With LDA, we obtain for CuAuSb [P4/nmm] a maximum zone-centre phonon frequency ω_max of the modelled cell of 184.1 cm-1.
With PET-MAD-S 1.6 (machine-learned potential), we obtain for Rb2LiRhF6 [P-3m1] (remark: without LO-TO splitting) a highest-frequency Γ mode without LO–TO splitting of 564 cm-1.